{"compound": "SnBi12O20", "space_group": "I23", "method": "r2SCAN", "Fröhlich coupling constant α for electrons": 2.35, "electron polaron binding energy E_p [meV]": 112, "polaron effective mass m*_p (electron) [m_e]": 1.2, "Fröhlich α (holes)": 2.80, "hole-polaron binding energy E_b [meV]": 135, "hole polaron effective mass [m_e]": 2.2}